harmonic transition-state theory on r²SCAN+rVV10//rev-vdW-DF2 gives the reaction CHCHC(O)CHCHC* + O* → CCHCHC(O)CHC* + OH* on Mo(110) (remark: the same calculation in rev-vdW-DF2 missed its lab check on barriers) a log10 of the forward rate constant in site⁻¹ s⁻¹ at 200 °C and unit coverages of -3.6, a log10 of the forward rate constant in site⁻¹ s⁻¹ at 300 °C and unit coverages of -0.7, a log10 of the forward rate constant in site⁻¹ s⁻¹ at 400 °C and unit coverages of 1.4 and a log10 of the reverse rate constant in s⁻¹ at 300 °C, per site at unit coverages of 7.1.

harmonic transition-state theory on optB88-vdW//rev-vdW-DF2 predicts that Ru(10-15): CH2C(C)C(C)CH2* → 2 CH2CC* (remark: the same calculation in rev-vdW-DF2 missed its lab check on barriers) has a log10 of the forward rate constant in s⁻¹ at 200 °C of 4.5, a log10 of the forward rate constant in s⁻¹ at 300 °C of 6.1, a log10 of the forward rate constant in s⁻¹ at 400 °C of 7.2 and a log10 of the reverse rate constant in s⁻¹ at 300 °C, per site at unit coverages of 0.6.

HSE06 on r²SCAN+rVV10 geometries gives polar orthorhombic (Pca2_1) HfO2, Gd on 6.25% of cation sites, Ti on 3.12% of cation sites, compensating O vacancies on 1.56% of O sites (σ = 0, Hf29Gd2TiO63 SQS (one configuration), homogeneous P reversal through Pbcm, O anions traversing the metal planes) (remark: 4f levels left out) a theoretical E_gap (at the transition state) of 4.48 eV.

ωB97M-V//ωB97X-D3(BJ) gives gaseous BN (name: boron mononitride) (remark: not checked against measurements) a first vertical ionization energy of 11.43 eV, a vertical EA of 2.87 eV and a vertical detachment energy of the anion of 3.00 eV.

RPBE + harmonic transition-state theory on rescaled rev-vdW-DF2 geometries and vibrations predicts that inward diffusion of C at the Si-terminated IrSi(011) surface (axes b < a < c, 1.3 C atoms/nm², from its most stable site up to 2.15 Å deep to that 2.15 to 4.3 Å deep) (remark: not checked against measurements; a whole plane shifted sideways, so it may depend on the slab's size) has a rate constant at 200 °C expressed as log₁₀(k/s⁻¹) of -2.0, a rate constant at 300 °C expressed as log₁₀(k/s⁻¹) of 0.6 and a rate constant at 400 °C expressed as log₁₀(k/s⁻¹) of 2.5.

r²SCAN+rVV10 on r²SCAN geometries predicts that an Al atom dissolved interstitially in amorphous MgAl2O4 (averaged over the lowest-energy site in each cell) (remark: not checked against measurements; a learned potential made the glass; a charge between them is left out, as it didn't stay on the guest) has a (+3/+1) defect level above the top of the valence band of 3.35 eV.

harmonic transition-state theory on r²SCAN+rVV10//rev-vdW-DF2 gives the elementary step SiI3CH2CHCH2* → CH2CHCH2* + SiI3* on Si-terminated PtSi(011) (b < a < c setting) (remark: the same calculation in rev-vdW-DF2 missed its lab check on barriers; a much lower path may exist; only an estimate, as no saddle converged) a log10 of the forward rate constant in s⁻¹ at 200 °C of -2.8, a log10 of the forward rate constant in s⁻¹ at 300 °C of 0.2, a log10 of the forward rate constant in s⁻¹ at 400 °C of 2.3 and a log10 of the reaction probability per incident gas molecule at 300 °C of -0.1.

PBEsol on HSE06 geometries predicts that a pair made of a C dopant on an Al site and a missing O atom in α-alumina [R-3c, #167] (charge 0, spin 1/2, about C1 symmetry, nucleus: Al with 6 O at 1.81 to 2.03 Å, 2.4 Å from the atom with the most spin) (remark: this charge is never the stable one; the isotropic part lacks core polarization) has an isotropic hyperfine parameter a for ²⁷Al of 23.8 MHz and a ²⁷Al anisotropic hyperfine constant b (A∥ = a + 2b) of 1.24 MHz.